[r²SCAN+rVV10] polar orthorhombic (Pca21) Hf0.5Zr0.5O2 with Mg on 6.25% of the cation sites and Nb on 12.5% of the cation sites, stress-free, Hf13Zr13Nb4Mg2O64 SQS supercell, one configuration: mean Bader charge of Nb = 2.87 e, mean Bader charge of Hf = 2.73 e, mean Bader charge of Zr = 2.69 e, mean Bader charge of Mg = 1.78 e, mean Bader charge of O = -1.33 e